Crystal, Space group, System, Theory, Remark, Electron effective mass [electron masses]
SrPb2O2Cl2, No. 12, "2D slab, 2 layers", LDA, -, 0.55
Ba2In2O5 (barium indate), No. 12, -, GGA-PBEsol, -, 0.29
HfPt2S6, R-3, "sheet, 1 layer", r2SCAN+D3(BJ)-ATM, -, 0.94
LaLuO3 (lanthanum lutetium oxide), No. 194, -, GGA-PBEsol, -, 0.43
Sb2S3 (antimony trisulfide), No. 2, -, HSE06+D3, -, 0.59
Na5LiBi2O8, Cmmm, -, LDA, -, 0.43
ScSb3Se4Te2, No. 6, -, r2SCAN+D3(BJ), -, 0.37
ordered Cs2PdTe1.5Se0.5, No. 6, -, r²SCAN, -, 0.80
Zn5HgS6, No. 1, -, rVV10, -, 0.14
Sc5AgSe8, F-43m, -, GGA-PBEsol, -, 0.58
MgAs4, P21/c, -, r²SCAN, -, 0.32
SrCO3 (strontium carbonate), No. 40, -, GGA-PBEsol, -, 0.74
Ba4As2S, No. 227, -, HLE17, -, 0.67
SiAsS, No. 2, "2D slab, 1 layer", r2SCAN+D3(BJ), -, 0.33
Bi3SbO6, No. 7, -, r²SCAN, -, 0.75
SrCaSb2O2Se3, No. 8, -, GGA-PBEsol, doubtful, 0.34
Sr2AlGeAs, No. 11, -, OFR2, doubtful: the gap is so narrow that the bands may be inverted, 0.41
TlZnCl3, C2/m, -, HSE, -, 0.63
KRhTe2, No. 164, -, LDA, -, 0.24
MgGaAlSe2S2, No. 5, -, GGA-PBEsol, -, 0.25
AlGaS2Se, No. 9, -, GGA-PBEsol, doubtful, 0.29
Rb2NaP, P63/mmc, -, r²SCAN, -, 0.17
ZnIn2Se4 (zinc indium selenide), No. 156, -, r2SCAN+D3(BJ), -, 0.08
MgCuP, No. 216, -, LDA, -, 0.08